Calculated properties

Calculations on the band of the C-H stretch of CH2 bonded to Al and C (the higher in wavenumber of 2 such; one mode per cell) at the reacting site after the step O-H* + AlEt3 → O-AlEt2* + C2H6 on hydroxylated m-HfO2(-111) surface (OH coverage: 2.3 nm⁻² terminal, 2.3 nm⁻² bridging) (slab model with a cell area of 1.3 nm²) with r²SCAN+rVV10 (remark: such values missed their lab check in r2SCAN+rVV10; the product may have lower forms) yield a harmonic normal-mode frequency of 2994 1/cm, an anharmonic wavenumber estimated from a Morse potential of 2856 1/cm and a harmonic wavenumber with deuterium substituted for hydrogen of 2198 1/cm.